Simulation summary

According to PBEsol, Al6 As5 Ga1 P2 (space group R3m) has a mh* (harmonic average over directions) of 0.239 mₑ.

At the TASK level, Ga1 In1 Mg1 S2 Te2 (space group P1) shows a mh* (harmonic average over directions) of 0.514 mₑ.

According to SCAN, Li1 Se2 Ta1 (space group P-6m2) has a mh* (harmonic average over directions) of 0.844 mₑ.

According to r2SCAN+SOC, CsNa2SbSe3S (space group Cm) has a mh* (harmonic average over directions) of 1.603 mₑ and a CsNa2SbSe4–CsNa2SbS4 mixing energy (I-42m endmembers as reference) of 1.081 meV per atom.